Calculated properties

An O atom (of a hydroxyl; neighbours Zn at 2.05 Å (which has 4 O), In at 2.14 Å (5 O); H at 0.965 Å; 0.97 Å from the defect) at interstitial H (charge -1; as a hydroxyl; nearest metals Zn at 2.7 Å, In at 2.7 Å, Zn at 2.8 Å, Zn at 3.1 Å and Zn at 3.1 Å) in amorphous In-Zn oxide (In:Zn = 1:2) was studied in LAK ΔSCF on r2SCAN geometries (remark: a learned potential made the glass; it may ionize in a larger cell; metals trap two of the electrons, and in HSE06 such forms are almost never as stable as charge +1; includes a lasting rearrangement of the glass; without the cell's charged background, about 0.2 eV higher per unit of positive charge), where its ΔBE(O 1s) relative to the O mean in the defect-free film equals 1.69 eV.

Within PBEsol ΔSCF on r2SCAN+rVV10 geometries, an O atom (bonded to H and C, and to Ti of the surface; donating an H bond to F) of intact adsorbed EtOH on fluorinated anatase TiO2(101) surface holding 5.2 bridging and 5.2 terminal F per nm² (areal coverage of 0.86 per square nanometer) (remark: not checked against measurements) is found to have a core-level O 1s binding-energy shift relative to O bonded to H and C in gaseous EtOH of 0.69 eV.

Within PBEsol ΔSCF on r2SCAN+rVV10 geometries, an O atom (bonded to 4 Cu of the surface) of reacted N2O (split into N2 (on Cu) and O (on Cu)) on clean Cu(100) (areal coverage of 0.99 per square nanometer) (remark: not checked against measurements; other products may be lower) is found to have an O 1s BE shift (after adding the work function of the surface without adsorbates, reference: O attached to N in N2O vapor) of -7.54 eV.

An O atom (bonded to 2 Hf at 1.92 to 1.96 Å with an angle of 137°; 4.7 Å from the defect's centre; 6.5 Å into the amorphous HfO2 from the other interface) at an O vacancy (charge 0; 5.1 Å into the amorphous HfO2 from the interface) in a stack of single-layer MoS2 with an amorphous HfO2 overlayer was studied in r2SCAN ΔSCF on HSE06+D3(BJ) geometries (remark: atoms' shifts narrowly missed their lab check; one small model of the interface), where its O 1s core-electron binding energy shift (ΔCEBE), zeroed at the interior average of the amorphous HfO2 film without the defect equals -0.50 eV.

An O atom (in C9H21O3Ti; bonded to C and Ti; accepting an H bond from O; one of 2 alike) of the adsorbed product of the step O-H* + Ti(OiPr)4 → O-Ti(OiPr)3* + iPrOH on amorphous HfO2 with 6.7 OH per nm² (coverage 0.84 per nm²) was studied in r2SCAN ΔSCF on r2SCAN+rVV10 geometries (remark: not checked against measurements; one small patch, and a learned potential made the glass; the product may have lower forms), where its ΔEB(O 1s) relative to O bonded to C and Ti in the free TTIP molecule equals -1.00 eV, its initial-state part of the O 1s shift (relative to O bonded to C and Ti in gaseous Ti(OiPr)4) equals -0.10 eV and its final-state (screening) part of the O 1s shift (relative to O bonded to C and Ti in gaseous Ti(OiPr)4) equals -0.90 eV.

An O atom (bonded to 3 Al at 1.83 to 2.03 Å; 1.4 Å from the defect's centre; 2.4 Å into the amorphous Al2O3 from the interface at the N face (000-1) of Al0.25Ga0.75N) at an O vacancy (charge +2; 1.7 Å into the amorphous Al2O3 from the interface at the N face (000-1) of Al0.25Ga0.75N) in a stack of Al0.25Ga0.75N(0001) with an overlayer of Al2O3 was studied in HSE06 ΔSCF (remark: atoms' shifts narrowly missed their lab check; one small model of the interface; the glass has partly ordered; includes a wider rearrangement of the stack), where its ΔEB(O 1s) relative to the same atom in the defect-free system equals 1.47 eV.

Within LAK ΔSCF on r2SCAN geometries, an O atom (neighbours Ga at 1.81 Å (which has 4 O), Ga at 1.83 Å (4 O), Zn at 1.93 Å (4 O); 2.66 Å from the defect) at interstitial H (charge -1; as H on metal; nearest metals In at 1.8 Å, In at 2.2 Å, Ga at 2.7 Å, Zn at 2.8 Å and Ga at 2.9 Å) in amorphous InGaZnO_x (In/Ga/Zn molar ratio 2/1/2) (remark: not checked against measurements; a learned potential made the glass; usually not the lowest form at this charge; without the cell's charged background, about 0.2 eV higher per unit of positive charge) is found to have a ΔBE(O 1s) relative to the O mean in the defect-free film of 0.29 eV.

Within LAK ΔSCF on r2SCAN geometries, an O atom (neighbours Ga at 1.83 Å (which has 4 O), Ga at 1.99 Å (5 O), Zn at 2.05 Å (4 O), Zn at 2.43 Å (5 O)) in amorphous Ga-Zn-O with Ga:Zn = 1:2 (quenched sample no. 6, free of defects) (remark: not checked against measurements; a learned potential made the glass) is found to have a ΔBE(O 1s) relative to the O mean in the defect-free film of -0.17 eV.